DFT results

formula & symmetry & case & theory & remark & result \\
\hline
amorphous In-Ga-O with In:Ga = 1:1 & - & In atom (neighbours O at 2.08, 2.15, 2.16, 2.24, 2.25 and 2.31 Å; nearest metal In at 3.17 Å), defect-free, quenched sample 3 & r2SCAN ΔSCF & not checked against measurements; a learned potential made the glass & In 3d core-level binding energy shift relative to the In average in the defect-free film -0.13 eV \\
tantalum nitride & P$\bar{6}$m2 & O bound to the N vacancy, O next to 6 Ta and 8 N & r2SCAN & - & lowest of the three local vibrational mode energies of O (host atoms fixed) 56 meV; O LVM energy (middle of 3 modes, fixed host) 58 meV; vibrational quantum hν of O in a rigid host (stiffest of three modes) 58 meV \\
amorphous In-Ga-Zn oxide (In:Ga:Zn = 1:1:2) & - & H atom (neighbours Zn at 1.72 Å (which has 4 O), In at 1.85 Å (4 O); nearest O at 2.42 and 2.56 Å) at interstitial H (charge 0; as H on metal; nearest metals Zn at 1.7 Å, In at 1.8 Å, Zn at 2.7 Å, Ga at 3.3 Å and In at 3.4 Å) & LAK on r2SCAN geometries & a learned potential made the glass; the structure isn't a minimum in HSE06; this form is never the stable one in HSE06 & isotropic part of the ¹H hyperfine tensor 231 MHz; ¹H hyperfine coupling tensor principal component (smallest in magnitude) 229 MHz; principal value of A(¹H) with the second-largest magnitude 231 MHz; A$_{max}$(¹H) (hyperfine principal value of largest magnitude) 233 MHz \\
α-AlF3(01-12) at its fivefold site & - & ligand transfer F* + BBr3 → Br* + BFBr2, which hands Br to a top Al atom (originally bonded to 5 F), 1.92 nm² cell & ωB97M-V//r2SCAN+rVV10 & not checked against measurements; the ligand ends on another atom & ΔE$_r$ from isolated reactants to desorbed products -0.38 eV; reaction energy of the product desorption step 1.01 eV \\
low-cristobalite SiO$_2$(101) with 4.9 single silanol groups per square nanometre & - & reaction O-SiH(NMe2)2* + N2O → O-Si(NMe2)2(OH)* + N2 (oxidant's insertion; following O-H* + SiH(NMe2)3 → O-SiH(NMe2)2* + HNMe2; the grafted Si is bonded to one O of the surface), 1.63 nm² cell & r2SCAN+rVV10 & - & zero-point vibrational contribution to the activation energy out of the adsorbed precursor state -0.12 eV; zero-point energy correction to the transition-state energy relative to the separated reactants -0.10 eV; ΔZPE_ads before reaction 0.02 eV; ZPE(separated products) − ZPE(separated reactants) 0.01 eV \\
scandium trialuminide & Pm$\bar{3}$m & anti-site disordering, long-range order parameter 0.49, where 1 is ordered and 0 random & PBEsol & - & d$_{min}$(Sc–Sc) 2.87 Å; closest Sc···Al contact 2.79 Å; d$_{min}$(Al–Al) 2.68 Å \\
Sn(NMe2)4 adsorbed on bare amorphous InGaZnO4 & - & coverage 0.86 per nm², intact & RPBE-D3//r2SCAN+rVV10 & not checked against measurements; one small patch, and a learned potential made the glass & ΔE$_{ads}$ (negative means binding) -3.09 eV \\
4H-silicon carbide & - & H$_\text{i}$-P$_\text{Si}$, on the hexagonal site of Si, net spin 0 μB at charge +2 and 1 μB at charge +1, in a metastable form at charge +2 & DD-r2SCAN & one charge is never the lowest (negative U); the pair isn't bound at some charges & mass-weighted displacement ΔQ between charge states +2 and +1 4.06 amu^½ Å; largest shift in atomic position between the relaxed +2 and +1 charge states 1.38 Å \\
monoclinic hafnia & - & Vac$_\text{O}$-F$_\text{O}$, on the O site with 4 Hf neighbours at a mean 2.20 Å and the O site with 3 Hf neighbours at a mean 2.08 Å, net spin 1 μB at charge +2 and 0 μB at charge +1, in a metastable form at charge +2 & HISS & the pair isn't bound at some charges; the host also self-traps holes; such values missed their lab check & emission bandwidth at 0 K for hole capture by a center of charge +1 0.50 eV \\
the gas-phase reaction Bi(OiPr)3 + H2O → Bi(OH)(OiPr)2 + iPrOH & - & - & transition-state theory on PBE0-D3(BJ) & not checked against measurements; the barrier from the reactants' complex may be much higher & log10 of the pseudo-first-order rate constant in s⁻¹ at 100 Pa of co-reactant and 200 °C 0.9; log10 of the pseudo-first-order rate constant in s⁻¹ at 100 Pa of co-reactant and 300 °C 1.2; log10 of the pseudo-first-order rate constant in s⁻¹ at 100 Pa of co-reactant and 400 °C 1.4 \\
Ti(NH$_2$)Br on the mixed nitrogen/titanium-terminated TiN (100) surface & - & - & rev-vdW-DF2 & this method missed its lab check & formation energy (reference phases: Ti(s), HBr(g), NH$_3$(g), H$_2$(g)) -2.92 eV \\
aqueous half-reaction [RuF3(H2O)3] + e⁻ ⇌ [RuF3(H2O)3]⁻ & - & - & LC-ωPBE-D3(BJ)/SMD//B3LYP-D4 with no outer waters and a literature proton hydration energy & the same calculation in ωB97M-V/SMD missed its lab check; the method's mean absolute error on like measurements is 0.44 V & standard electrode potential relative to the standard hydrogen electrode (SHE) -0.95 V \\